Computed values

PBE predicts that CaNa2OF2 [P4/mmm] (-0.5% uniaxial strain along [001]) has a volume of 16.9 Å³ per atom.
PBE+D3(BJ) gives CdSnZn2O4 [Imm2] a volume of 15.8 Å³ per atom.